{"formula": "alpha-Li2Te2O5 (100)", "xc": "r2SCAN+D4", "surface energy [J/m2]": 0.18}
{"formula": "Na2NpO4", "sg": "Pbca", "observed": "Na2NpO4 (α, Pbam): formation enthalpy -1763.8 kJ/mol (298.15 K)", "xc": "r2SCAN+U", "formation energy [eV/atom]": -2.61}
{"formula": "Be2GeSiN4", "sg": "Pmn21", "xc": "HSE", "volume [Å³/atom]": 8.7}
{"formula": "Ni8Zn", "sg": "Immm", "xc": "r2SCAN+rVV10", "formation energy [eV/atom]": -0.03}